According to r2SCAN+rVV10, monoclinic BiPaS4 (#12) has an electric field gradient Vzz at Bi of 10.5 ×10²¹ V/m², an EFG asymmetry parameter η at the Bi site of 0.06, an absolute value of the nuclear quadrupole coupling constant of bismuth of 107 MHz, a highest nuclear quadrupole resonance frequency of bismuth of 17.9 MHz, an electric field gradient Vzz at Pa of 25.4 ×10²¹ V/m² and an EFG asymmetry parameter η at the Pa site of 0.04.
According to DFT-r2SCAN, Ba2CaTaO6 (C2/m) has a ρ × λ (worst axis) of 49.4 ×10⁻¹⁶ Ω m² and a current spin polarization of -100 %.
According to DFT-r2SCAN, triclinic YPdF5 (#2) has an incompressibility of 26 GPa.
At the r2SCAN+U level, triclinic CuMg2TeO6 (#1) shows an O 2p electron count per atom (filled states) of 5.2 and a centre of gravity of the occupied O 2p states with respect to the top of the valence band of -2.51 eV.
At the DFT-r2SCAN level, Y4Rh3Ga16 (P4/mmm) shows a real part of the relative permittivity at 633 nm of -0.07 and an absorptive part ε2 of the complex permittivity for 633 nm light of 31.
At the DFT-r2SCAN level, the Mössbauer hyperfine parameters of 99Ru in monoclinic LiAm2RuO6 (#14) shows a Ru isomer shift relative to Ru metal of -0.06 mm/s, a Ru Mössbauer quadrupole coupling constant e²qQ of -0.16 mm/s, an electric field gradient Vzz at Ru of -2.01 ×10²¹ V/m² and an EFG asymmetry parameter η at the Ru site of 0.96.
At the DFT-r2SCAN level, BaGeOF4 (Pbcm) shows a mh* (∥ c) of 0.68 m0 and an effective mass of holes in the b direction of 28 m0.
According to DFT-r2SCAN, cubic sodium trichloride (NaCl3) (#223) has a Fermi-level density of states of 0.36 per eV per atom.
At the r2SCAN + spin-orbit coupling level, Na4Ac3SbS8 (R-3m) shows an energy separation of the spin-split valence bands of 0.00 meV, a valence-band spin-splitting constant of 0.00 eV Å, a spin-orbit-induced spin splitting in the conduction band of 0.00 meV and a linear spin-splitting coefficient of the conduction band of 0.00 eV Å.
At the DFT-r2SCAN level, orthorhombic TiSn (#62) shows a rigidity modulus of 40.3 GPa, a Young's modulus of 107 GPa, a Poisson's coefficient ν of 0.33, a crystallographic density Dx of 6.85 g/cc, a B of 101 GPa and a universal anisotropy of 1.2.
According to r2SCAN+U, corundum-type Co4Nb2O9 has a basal-plane hole effective mass of 18 m0 and a mh* (∥ c) of 42 m0.
According to DFT-r2SCAN, tetragonal Cu2IrIn (#123) has a Cu 3d electron count per atom (filled states) of 9.7, an EF-referenced center of mass of the occupied Cu 3d partial DOS of -3.00 eV, an Ir 5d electron count per atom (filled states) of 8.3, an EF-referenced center of mass of the occupied Ir 5d partial DOS of -2.47 eV, an In 5s electron count per atom (filled states) of 1.2 and an EF-referenced center of mass of the occupied In 5s partial DOS of -6.77 eV.
At the DFT-r2SCAN level, monoclinic Mg2Cu4Au3 (#12) shows an optical absorption per unit volume of a small spherical particle in water between 400 and 700 nm of 28 μm²/μm³ and an optical absorption per unit volume of a small spherical particle in water between 700 and 1350 nm of 1.8 μm²/μm³.
At the DFT-r2SCAN level, orthorhombic ZrGeSi (#63) shows a CIE L* of 80, an a* (CIELAB colour) of 0.00, a CIELAB b* (+ yellow, − blue) of 2 and a CIELAB chroma C* of 2.
According to DFT-r2SCAN, tetragonal Y5AuZn2 (#140) has a ρ × λ (worst axis) of 37.4 ×10⁻¹⁶ Ω m².
According to r2SCAN+U, monoclinic RbMnP2O7 (#14) has a ΔE to next VB (same spin) of 0.00 eV.
According to r2SCAN+rVV10, tetragonal LaAuTe (#129) has an average QTAIM atomic volume of La of 21.4 Å3, an average QTAIM atomic volume of Au of 26.4 Å3 and an average QTAIM atomic volume of Te of 38.5 Å3.
According to r2SCAN+rVV10 shifted to the HSE06 gap, orthorhombic BaPdCl4 (#60) has an absorption threshold for vertical transitions at α = 1 μm⁻¹ of 3.40 eV, a calculated energy difference ΔE (absorption onset minus band gap) of 0.48 eV, an absorption threshold for vertical transitions at α = 10 μm⁻¹ of 3.97 eV, a linear absorption coefficient (direct transitions, 589 nm) of 0.00 per μm and an ideal solar cell efficiency η (thickness L = 0.5 μm, direct absorption) of 2.2 %.
According to DFT-r2SCAN, trigonal TlErCr2O8 (#164) has an average QTAIM atomic volume of Tl of 28.5 Å3, an average QTAIM atomic volume of Er of 13.0 Å3, an average QTAIM atomic volume of Cr of 7.3 Å3 and an average QTAIM atomic volume of O of 18.1 Å3.
At the DFT-r2SCAN level, Sc8P4S3 (C2/m) shows a CIE L* of 60, an a* (CIELAB colour) of -1, a CIELAB b* (+ yellow, − blue) of -4 and a CIELAB chroma C* of 5.
At the r2SCAN+rVV10 level, rhombohedral Na2HgGeBr6 (#146) shows an energy above hull (E_hull) of 54 meV per atom, a cohesive energy of the solid of 2.61 eV/atom, a crystallographic density Dx of 4.42 g/cc and a DFT+SOC formation energy of -1.015 eV/atom.
At the DFT-r2SCAN level, monoclinic SrPtSn (#12) shows a density of states at the Fermi level with spin-orbit coupling of 0.43 per eV per atom.
At the r2SCAN+rVV10 level, AgPaCl6 (C2/m) shows an Ag 4d electron count per atom (filled states) of 9.9, a centre of gravity of the occupied Ag 4d states with respect to the top of the valence band of -2.04 eV, a Pa 6d electron count per atom (filled states) of 2.5, a Pa 5f electron count per atom (filled states) of 1.6, a centre of gravity of the occupied Pa 5f states with respect to the top of the valence band of -2.21 eV and a Cl 3p electron count per atom (filled states) of 5.2.
According to DFT-r2SCAN, tetragonal Hf2MoRu (#123) has a ħω_p (intraband, unscreened) of 6.43 eV, a minimum unscreened plasma energy over polarizations of 5.96 eV, an energy of the lowest plasmon mode of 15.32 eV, a negative of the ratio of the real to the imaginary part of the permittivity at 633 nm of 0.15, a solar energy absorption of an opaque layer of 39 % and a visible transmittance T_vis at a film thickness of 10 nm of 26 %.
According to DFT-r2SCAN, NbGe2 (P6222) has an ε2^inter(3 eV) of 25 and an ε2^inter(5 eV) of 17.
According to DFT-r2SCAN, SrMgCu2 (Pmmn) has an enthalpy of formation of 0.0 eV/atom.
At the r2SCAN+U level, Pr3Mn2Sb3O14 (R-3m) shows a B/G of 1.91, a longitudinal speed of sound of 6.66 km s⁻¹, a sound velocity vT (shear mode) of 3.70 km s⁻¹, a Debye-averaged speed of sound of 4.12 km s⁻¹, a ΘD of 519 K and a minimum phonon thermal conductivity of 1.4 W/(m·K).
According to DFT-r2SCAN, trigonal Tl3As2F9 (#164) has a r2SCAN Eg w/o SOC of 2.80 eV.
At the r2SCAN+U+rVV10 shifted to the HSE06 gap level, monoclinic NaAgMnCl6 (#5) shows a refractive index n (λ → ∞) of 2.15, an ε_inf of 4.62, a refractive index n (λ = 589 nm) of 2.15, a long-wavelength Δn of 0.667, a birefringence at 589 nm of 0.861 and an absorption threshold for vertical transitions at α = 1 μm⁻¹ of 1.55 eV.
According to DFT-r2SCAN, Na3Ir(NO2)6 (R-3m) has a calculated min. direct gap (incl. SOC) of 2.95 eV.
At the DFT-r2SCAN level, orthorhombic Sr2Bi2O5 (#62) shows a c-axis electron effective mass of 0.21 m0, an effective electron mass in the b direction of 1.9 m0 and an electron effective mass along the a axis of 5.3 m0.
According to DFT-r2SCAN, hexagonal ThPdAl (#189) has an ε2^inter(3 eV) of 11 and an ε2^inter(5 eV) of 8.7.